Within r²SCAN, hexagonal Ag1 Ge2 La2 Pd1 (P-6m2, #187) is found to have a bulk modulus K of 83 GPa. Within r²SCAN, tetragonal In2 Sr1 Y1 (P4/mmm, #123) is found to have a bulk modulus K of 43 GPa.